Calculated properties

With HSEsol, we obtain for BiSF (P3m1, trigonal) a computed smallest direct gap of 2.143 eV.
With PET-MAD-S 1.6 (machine-learned potential), we obtain for SrLa2Cu3Ag3 (P-62m, hexagonal) (+1.6% uniaxial strain along [11-20]) an energy relative to the unstrained cell of 0.698 meV/atom and a uniaxial stress, positive in tension of 0.651 GPa.
With r²SCAN, we obtain for SrBiO3 (P21/c) (-1.5% biaxial strain in the (010) plane) a median energy of the optical transitions of 4.364 eV, an energy relative to the unstrained cell of 4.699 meV/atom and a mean in-plane stress, positive in tension of -3.053 GPa.
Calculations on Na2PtS2 (Immm) (-1.6% uniaxial strain along [010]) with HSE yield a longest distance from Pt to its first shell of neighbours of 2.346 Å and a mean transverse strain of 0.267 %.
With GGA-PBEsol, we obtain for In2VF6 (C2/m) (spins alternating (010) planes) a density of 4.450 g/cm³ and a mean distance to the nearest neighbour of 1.988 Å.
Calculations on TiAlN2 (R-3m, rhombohedral) with optPBE-vdW yield a formation energy of -1.52 eV/atom.
Calculations on Hf2AgAs4 (P-4m2, tetragonal) with HSE yield a density of states within about 0.2 eV of the Fermi level of 0.129 states/eV per atom.
With HSE, we obtain for YSc2InN (P4/mmm, tetragonal) (+3% biaxial strain in the (100) plane) a computed band gap of 0.00 eV.